compound, space group, system, functional, remark, γ_surf [J/m2]
trigonal MgZn₃S₂Se₂ (112̄0), "P3m1, trigonal", t_film = 4.0 Å, PET-OMAD-S+D3(BJ) (machine-learned potential), -, 0.6
monoclinic InAlO₃ (010), "Cc, monoclinic", t_film = 6.1 Å, PBEsol, -, 1.3
B1 potassium hydride (110), -, t_film = 7.9 Å, LDA (VWN), doubtful: it includes the strain energy of another functional's geometry, 0.4
orthorhombic Na₂La₂Sb₂O (100), "Imm2, orthorhombic", t_film = 7.0 Å, PBE, -, 0.6
orthorhombic dinickel germanide (100), -, t_film = 10.3 Å, PBEsol, doubtful: it includes the strain energy of another functional's geometry, 1.6
Y2Sc2InN5, I4mm, "(110) surface, 7.0 Å film", PBE, doubtful: it includes the strain energy of another functional's geometry, 0.9
orthorhombic Rb₂Pd₃Se₄ (010), "Fddd, orthorhombic", t_film = 5.5 Å, PET-OMAD-S+D3(BJ) (machine-learned potential), -, 1.0
TiMoC, P3m1, "(11-20) surface, 6.0 Å film", PBE, -, 3.0
Zn4S3Se, P3m1, "(11-20) surface, 9.6 Å film", r2SCAN, -, 0.4
B20 rhodium germanide (001), "P2₁3, cubic", t_film = 12.1 Å, LDA, doubtful: it includes the strain energy of another functional's geometry, 1.5
rhombohedral NaLaOSe (112̄0), "R3m, rhombohedral", t_film = 8.0 Å, r2SCAN, doubtful: it includes the strain energy of another functional's geometry, 0.5
cubic CoCu₃ (110), "Fm3̄m, cubic", t_film = 8.1 Å, PET-OMat-S (machine-learned potential), -, 1.6